DFT results

When C6H8As2 (P21/c) (at 8 GPa) is calculated with r²SCAN, the harmonic average of the effective mass of holes over crystal directions is 0.318 m₀.
We ran rev-vdW-DF2 on Al4Se4BrClI2 (P1) (remark: doubtful: it relaxed to a cell whose proportions differ from the given one's by over 8%) and found that its harmonic average of the effective mass of holes over crystal directions is 0.660 m₀.
When C₂H₇N₃S₂ (P1̄) is calculated with PBEsol+D3 (remark: doubtful), the harmonic average of the effective mass of holes over crystal directions is 3.836 m₀.
When C8H8N2O2 (C2/c) (at 1.5 GPa) is calculated with r²SCAN+D3(BJ) (remark: doubtful), the harmonic average of the effective mass of holes over crystal directions is 2.945 m₀.
When ScAsO₃ (R3m) is calculated with r²SCAN, the harmonic average of the effective mass of holes over crystal directions is 1.859 m₀, the shear modulus (VRH average) is 32.53 GPa, the E_VRH is 87.44 GPa, the elastic stiffness c11 is 189.2 GPa and the elastic stiffness c12 is 108.7 GPa.
We ran MVS on MgNbVO₆ (Cm) and found that its harmonic average of the effective mass of holes over crystal directions is 2.166 m₀.
We ran mBEEF on SrGe₂I₆ (C2/m) (under biaxial strain of +1% in the (001) plane) (remark: doubtful) and found that its harmonic average of the effective mass of holes over crystal directions is 0.977 m₀.
When Al₃NbO₇ (Pnma) is calculated with PBEsol, the harmonic average of the effective mass of holes over crystal directions is 3.384 m₀.
We ran LDA on LiNbS₂ (P6̄m2) and found that its harmonic average of the effective mass of holes over crystal directions is 0.675 m₀.
We ran TASK on Cs₂LiYI₆ (Fm3̄m) (uniaxial strain ∥ [110]: +1%) (remark: doubtful) and found that its harmonic average of the effective mass of holes over crystal directions is 1.055 m₀.
When SiSe₂ (silicon diselenide) (P6₃22) is calculated with MVS, the harmonic average of the effective mass of holes over crystal directions is 0.775 m₀.
When Ga₂Al₄P₃Sb₃ (P4̄m2) (under biaxial strain of -2.4% in the (001) plane) is calculated with TASK, the harmonic average of the effective mass of holes over crystal directions is 0.244 m₀.